Calculated properties

cubic LiBa<sub>4</sub>Ni in F-43m | r2SCAN meta-GGA | volumetric mass density 3.99 g/cm³ | E<sub>coh</sub> 2.34 eV/atom | density of states at the Fermi energy 0.54 per eV per atom
Cu3PSe2S2 in C2 | r2SCAN meta-GGA | shear modulus of elasticity 33 GPa | Young modulus 88 GPa
orthorhombic Cs<sub>6</sub>Li<sub>5</sub>AlAs<sub>2</sub>Te<sub>2</sub>Se<sub>2</sub> in Pccm | r2SCAN+rVV10 | volume per atom 30.4 Å^3/atom
Ba5V3O12Cl in P63/m | r2SCAN+U | bulk modulus B<sub>0</sub> 61 GPa